- In solute atom at the Σ9 (221) symmetric tilt grain boundary about the [1-10] axis in body-centred cubic Mo, on a Mo site at a distance of 1.1 Å from the grain boundary plane, 1 solute atom per 0.89 nm² of boundary: r2SCAN meta-GGA (remark: this method missed its lab check) dopant or impurity segregation energy, bulk Mo substitutional site as zero (negative if trapped) -0.58 eV